{"formula": "Nb2O6W", "sg": "P42/mnm", "xc": "r2SCAN+U", "basal-plane hole effective mass [m_0]": 1.8, "hole effective mass along the c axis [m_0]": 1.1}